Simulation summary

We ran RPBE//rev-vdW-DF2 on the decomposition of surface-bound MoF6 to surface-bound MoF5 and F on Mo(110) with 3.6 coadsorbed CH3 per nm² (1.12 nm² cell) (remark: the saddle is mainly another motion than the bond's breaking; the clean surface's value is doubtful; further bonds break past the saddle) and found that its coverage-induced shift of the transition-state energy from its clean-surface value, both relative to the gas phase is -0.02 eV.